Computed values

Calculations on AuCu2SbS4 (I-42m) (-2% uniaxial strain along [001]) with r²SCAN yield an average lateral strain of 0.825 %.
Calculations on trigonal HfZr₂SiC₄ (P3m1) ((112̄0) plane strained biaxially by +1.5%, remaining dimensions unchanged) with r²SCAN (remark: doubtful) yield a mean electronic dielectric constant ε∞ of 12.32 and an orientationally averaged refractive index in the long-wavelength limit of 3.510.
With r²SCAN, we obtain for tetragonal Cu₂ZnHfS₄ (I4̄2m) (-0.8% biaxial strain parallel to (001)) a lattice parameter along the a axis of 5.407 Å, a lattice parameter c of 10.74 Å, a crystallographic density Dx of 5.282 g/cm^3, an average nearest-neighbour interatomic distance of 2.319 Å, a shortest S–neighbor distance in the first coordination shell of 2.302 Å and a d_max from S to its first coordination shell of 2.406 Å.
Calculations on monoclinic Cs₂SnZn₂Te₄ (C2/m) with PET-MAD-S 1.6 (machine-learned potential) yield a Hill-averaged shear modulus GH of 13.09 GPa, a modulus of elasticity (Hill average) of 32.43 GPa, a polycrystalline Poisson's ratio ν (Hill average) of 0.239, an aggregate compressional wave velocity VP of 2.701 km s⁻¹, a transverse acoustic velocity vT in polycrystalline form of 1.583 km s⁻¹ and a Debye temperature ΘD from the average sound velocity of 157.9 K.
With HSE06, we obtain for tetragonal LaZn₅P (P4/mmm) (remark: without LO-TO splitting) a highest optical phonon frequency at Γ of 200 cm^-1.
With r²SCAN, we obtain for rhombohedral ordered MgS₀.₅Se₀.₅ (R3̄m) (remark: without LO-TO splitting) a highest optical phonon frequency at Γ of 351 cm^-1.
With PBEsol, we obtain for hexagonal Ti₆Si₂C (P6̄2m) a volume per atom of 13.8 Å^3/atom.
Calculations on LuPt (Cmcm) with HSE06 yield a calculated bandgap energy of 0.00 eV.
With PET-OMat-S+D3(BJ) (machine-learned potential), we obtain for monoclinic ZrTeS₄ (P2/m) (under +1.8% shear between [100] and [010]) a min. optical phonon freq. at Γ (imag. as negative) of 49.24 cm^-1.
With PBEsol, we obtain for tetragonal CdZnGeSe₄ (I4̄) (-1.2% uniaxial deformation along [100]) a min. optical phonon freq. at Γ (imag. as negative) of 61.53 cm^-1.
Calculations on rhombohedral ordered AlAs₀.₄P₀.₆ (R3m) (-1.5% biaxial strain parallel to (0001)) with r²SCAN+D4 yield a calculated lowest direct bandgap of 2.573 eV.
Calculations on NiZnSi (P42/mmc) with HSE06 yield a volume per atom of 13.9 Å^3/atom.
Calculations on rhombohedral InGa₂B₂As₅ (R3m) (1.5 GPa) with PBEsol (remark: without LO-TO splitting) yield a highest optical phonon frequency at Γ of 638 cm^-1.
With r²SCAN, we obtain for orthorhombic mercuric fluoride (Pnma) (uniaxially strained by +3% along [100], zero transverse strain) a ΔE vs. the undeformed cell of 4.768 meV/atom and a uniaxial stress (tension positive) of 3.807 GPa.
With PET-MAD-S 1.6+D3(BJ) (machine-learned potential), we obtain for trigonal Sc₂H₂ClBr₃ (P3m1) a formation energy of -1.76 eV/atom.
Calculations on HfGaAl2 (I4/mmm) with r²SCAN yield a volume per atom of 17.0 Å^3/atom.